Computed values

Task: estimate the rev-vdW-DF2 result for the band of the symmetric C-H stretch of CH3 bonded to C (the higher in wavenumber of 2 such; one mode per cell) at the reacting site after the step ZnEt2 → ZnEt* + Et* on clean Ir(111) (1.0 nm² supercell) (remark: such values missed their lab check in r2SCAN+rVV10; the product may have lower forms).
Answer: harmonic frequency 2906 cm-1

Q: What does DFT-HSE06 give for the Si adatom defect in free-standing monolayer InSe (remark: the same atoms are lower as another defect; such values missed their lab check)?
A: The E(+1/0) - E$_{VBM}$ is 1.26 eV, the E$_{CBM}$ - E(+1/0) is 1.00 eV, the vacuum-aligned ε(+1/0) is -5.17 eV, the E(0/−1) - E$_{VBM}$ is 2.06 eV, the E$_{CBM}$ - E(0/−1) is 0.21 eV and the vacuum-aligned ε(0/-1) is -4.37 eV.